Simulation summary

* monoclinic Ba3CaCl2P2 (space group #8): r²SCAN+rVV10 CBM effective mass 0.50 m_e
* trigonal RbKRhCl6 (rubidium potassium rhodium chloride) (space group #149): r²SCAN+rVV10 CBM effective mass 14.00 m_e
* monoclinic YPdF7 (yttrium palladium fluoride) (space group #14): DFT-r2SCAN CBM effective mass 5.80 m_e
* monoclinic NaMgIrH4 (sodium magnesium iridium hydride) (space group #11): DFT-r2SCAN CBM effective mass 0.59 m_e
* trigonal In2S3SeY2 (space group #156): r²SCAN+rVV10 CBM effective mass 0.50 m_e
* C7H7ClO4 (space group P-1): r²SCAN+rVV10 CBM effective mass 10.00 m_e
* monoclinic RbK2TlCl4 (rubidium potassium thallium chloride) (space group #10): r²SCAN+rVV10 CBM effective mass 0.73 m_e
* rhombohedral MgAl2SnO6 (magnesium aluminum tin oxide) (space group #146): DFT-r2SCAN CBM effective mass 0.41 m_e
* orthorhombic MgN4SiSr3 (space group #52): DFT-r2SCAN CBM effective mass 0.42 m_e
* monoclinic As2K2O6Pu (space group #12): DFT-r2SCAN CBM effective mass 6.40 m_e
* trigonal KNaHfBr6 (potassium sodium hafnium bromide) (space group #163): r²SCAN+rVV10 CBM effective mass 7.60 m_e
* CsLaSnBr6 (space group P312): r²SCAN+rVV10 CBM effective mass 29.00 m_e
* monoclinic Na3CrO4 (sodium chromium oxide) (space group #4): r²SCAN+U CBM effective mass 18.00 m_e
* monoclinic manganese(IV) chloride (MnCl4) (space group #13): r²SCAN+U+rVV10 CBM effective mass 3.80 m_e
* tetragonal Cs2CaMgSb2 (cesium calcium magnesium antimonide) (space group #115): r²SCAN+rVV10 CBM effective mass 0.27 m_e
* C6H20N6O8Pt (space group P-1): r²SCAN+rVV10 CBM effective mass 9.80 m_e
* monoclinic Cu2NiF8 (copper nickel fluoride) (space group #14): r²SCAN+U CBM effective mass 2.00 m_e
* C4H4Br2O2 (space group Pbca): r²SCAN+rVV10 CBM effective mass 1.80 m_e
* cubic Pr3Au3Sb4 (praseodymium gold antimonide) (space group #220): r²SCAN+rVV10 CBM effective mass 0.28 m_e
* orthorhombic CsCuNpSe3 (cesium copper neptunium selenide) (space group #63): r²SCAN+rVV10 CBM effective mass 4.00 m_e
* orthorhombic PSSe2Tl (space group #71): r²SCAN+rVV10 CBM effective mass 0.80 m_e
* monoclinic MnAlPa2O8 (manganese aluminum protactinium oxide) (space group #12): DFT-r2SCAN CBM effective mass 2.50 m_e
* monoclinic B6F2O11Sr3 (space group #4): DFT-r2SCAN CBM effective mass 0.63 m_e
* rhombohedral Rb2NaNp3O12 (rubidium sodium neptunium oxide) (space group #166): DFT-r2SCAN CBM effective mass 48.00 m_e